{"formula": "Zr3O", "sg": "R-3c", "case": "neutral Zr vacancy, Zr-rich", "xc": "r²SCAN", "formation energy [eV]": 3.0}
{"formula": "hexagonal BaNi₂Al₉", "sg": "P6/mmm", "case": "neutral Ba monovacancy, Ba-rich regime", "xc": "r²SCAN", "formation energy [eV]": 2.0}
{"formula": "orthorhombic TbMgNi", "sg": "Cmcm", "case": "neutral Tb monovacancy, Tb-rich regime", "xc": "r²SCAN", "remark": "ends as Ni on Tb's site beside a vacancy of Ni", "formation energy [eV]": 3.2}
{"formula": "monoclinic double perovskite Sr₂YNbO₆", "case": "neutral Nb monovacancy, Nb-rich regime", "xc": "r²SCAN", "formation energy [eV]": 16.8}
{"formula": "monoclinic Cu₂Al₂Te₃Se", "sg": "C2", "case": "neutral Te monovacancy, Wyckoff position 4c at (0.25, 0.74, 0.76), Te-rich limit", "xc": "r²SCAN+rVV10", "formation energy [eV]": 3.0}
{"formula": "orthorhombic Y₃Ag₃Ga₈", "sg": "Immm", "case": "neutral Ag monovacancy, Wyck. 4h, x/a = 0, y/b = 0.2, z/c = 0.5, Ag-rich chemical potentials", "xc": "r²SCAN", "formation energy [eV]": 0.4}
{"formula": "orthorhombic BaAu", "sg": "Pnma", "case": "neutral Au monovacancy, Au-rich regime", "xc": "r²SCAN", "formation energy [eV]": 1.6}
{"formula": "trigonal Hg₂ZnS₃", "sg": "P3m1", "case": "neutral S monovacancy, 1a site (0, 0, 0.25), S-rich conditions", "xc": "r²SCAN", "formation energy [eV]": 0.8}